First-principles data

Q: What does r²SCAN+rVV10 give for the band of the antisymmetric C-H stretch of CH2 bonded to C and Ru (2 modes per cell) at the reacting site after the step Ru(dmbd)(CO)3 → Ru(dmbd)(CO)2* + CO* (dmbd = 2,3-dimethylbutadiene) on bare aluminum (111) substrate (in-plane cell area of 1.1 nm²) (remark: not checked against measurements; the product may have lower forms)?
A: The absolute IR intensity A per cell (E-field perpendicular to the surface) is 2.3 km/mol.

Q: What does DFT-PBEsol give for the band of the umbrella of SiH3 bonded to Ge (one mode per cell) at the reacting site after the step SiH3CH3(g) → SiH3* + CH3* (at the two atoms of one dimer (bare Si and bare Ge)) on Si(001)-2×1 with all other surface sites capped by H (in-plane cell area of 2.4 nm²) (remark: not checked against measurements; the product may have lower forms; rough, from few k-points)?
A: The IR intensity per cell summed over both in-plane directions is 130 km/mol.

Q: What does rev-vdW-DF2 give for the band of the Hf-O stretch of O bonded to Hf and Zn (mixed with the Zn-O stretch of O bonded to Hf and Zn; Si-O stretch of OH bonded to Si; one mode per cell) at the reacting site after the step Zn-O-H* + HfCl4 → Zn-O-HfCl3* + HCl (earlier: ZnMe2 binds at O-H and loses Me as CH4, then H2O replaces the grafted group's Me with OH, releasing CH4) on (101)-oriented alpha-cristobalite SiO₂ with 4.9 Q3 Si-OH surface sites per nm² (in-plane cell area of 1.6 nm²) (remark: not checked against measurements; the product may have lower forms)?
A: The absolute IR intensity A per cell (E-field perpendicular to the surface) is 73 km/mol.

Q: What does r²SCAN+rVV10 give for the band of the symmetric N-H stretch of NH2 bonded to Si (2 modes per cell) at the reacting site before the step N-H* + Hf(NMe2)4 → N-Hf(NMe2)3* + HNMe2 on amorphous Si₃N₄ with surface NH₂ (4.3 nm⁻²) and NH (4.3 nm⁻²) (in-plane cell area of 1.2 nm²) (remark: not checked against measurements; one small patch, and a learned potential made the glass)?
A: The absolute IR intensity A per cell (E-field perpendicular to the surface) is 2.5 km/mol.

Task: estimate the r²SCAN+rVV10 result for the band of the O-H stretch of hydrogen-bonded OH bonded to Ga and In (the lower in wavenumber of 2 such; one mode per cell) at the reacting site before the step O-SiH2(NEt2)* + H2O → O-SiH2(OH)* + HNEt2 (earlier: SiH2(NEt2)2 binds at O-H and loses NEt2 as HNEt2) on a-InGaZnO₄ (6.9 OH/nm²) (in-plane cell area of 1.2 nm²) (remark: not checked against measurements; one small patch, and a learned potential made the glass).
Answer: absolute IR intensity A per cell (E-field perpendicular to the surface) 230 km/mol

Task: estimate the r²SCAN+rVV10 result for the band of the antisymmetric N-H stretch of NH2 bonded to Mo and N (one mode per cell) at the reacting site after the step N2H4 → NHNH2* + H* (N2H4 dissociates at a bond to H) on Mo(110)-(2×1)-O surface, 0.5 ML O in threefold hollows (in-plane cell area of 1.1 nm²) (remark: not checked against measurements; the product may have lower forms).
Answer: absolute IR intensity A per cell (E-field perpendicular to the surface) 0.3 km/mol

Q: What does r²SCAN+rVV10 give for the band of the antisymmetric Si-O stretch of O bonded to C and Si (one mode per cell) at the reacting site after the step O-H* + SiPh(OMe)3 → O-SiPh(OMe)2* + MeOH on hydroxylated α-Al₂O₃(0001) surface with 15.3 bridging OH groups per nm² (in-plane cell area of 1.4 nm²) (remark: not checked against measurements; the product may have lower forms)?
A: The absolute IR intensity A per cell (E-field perpendicular to the surface) is 3.0 km/mol.

Task: estimate the DFT-PBEsol result for the band of the bend of NH bonded to two Hf and Mo (the lower in wavenumber of 2 such; one mode per cell) at the reacting site after the step N-H* + MoO2Cl2 → N-MoO2Cl* + HCl on monoclinic HfO₂(001) surface after amination, with 3.8 bridging NH₂ per nm² and 3.8 bridging OH per nm² (in-plane cell area of 1.1 nm²) (remark: not checked against measurements; the product may have lower forms).
Answer: absolute IR intensity A per cell (E-field perpendicular to the surface) 0.2 km/mol

Task: estimate the r²SCAN+rVV10 result for the band of the O-H stretch of OH bonded to Hf and two Zr (one mode per cell) at the reacting site after the step O-H* + HfCl4 → O-HfCl3* + HCl on hydroxylated monoclinic ZrO2(001), with 7.5 bridging OH per nm² (1.1 nm² cell) (remark: not checked against measurements; the product may have lower forms).
Answer: absolute IR intensity A per cell (E-field perpendicular to the surface) 1.4 km/mol

Q: What does DFT-PBEsol give for the band of the antisymmetric Ru-O stretch of O bonded to three Ru (2 modes per cell) at the reacting site after the step OMe* → O* + CH3* (earlier: OMe is adsorbed alone) on bare ruthenium (0001) substrate (in-plane cell area of 1.0 nm²) (remark: not checked against measurements; the product may have lower forms)?
A: The absolute IR intensity A per cell (E-field perpendicular to the surface) is 0.0 km/mol.